First-principles data

Within r2SCAN+rVV10, the monoclinic PbCdSn2Te4(010) surface (space group #12) (thickness t = 11.1 Å) is found to have an electron affinity (EA) of 4.13 eV. V4CrMn (space group P4/mmm) was studied in MACE-MPA-0 (machine-learned potential), where its compression modulus equals 228 GPa. The (010) surface of Rb5Cl4I (space group C2/m) (9.4 Å film) was studied in DFT (r2SCAN), where its surface energy equals 0.23 J m-2. monoclinic BaIrO4 (space group #15) was studied in optPBE-vdW, where its largest single-site spin moment (m_max) equals 0.462 Bohr magnetons. The (110) surface of NpSb2 (space group Cmce) (4.3 Å film) was studied in DFT-PBEsol, where its net magnetic moment μ equals 1.33 μB per atom. Within hybrid DFT (HSE06), V_Ni⁰ (site 2 of 3) in hexagonal TaNi7 (space group #187) (24-atom host supercell) is found to have a near-Fermi-level density of states (DOS, window half-width ≈ 0.4 eV) of 0.671 states/eV per atom. tetragonal Hg2ZnTe3 (space group #119) was studied in DFT-PBEsol, where its lowest zone-centre optic mode frequency (negative when imaginary) equals 21.91 1/cm. hexagonal Cu11Al (space group #189) was studied in SevenNet-0 (machine-learned potential), where its volume per atom equals 12.0 Å³/atom.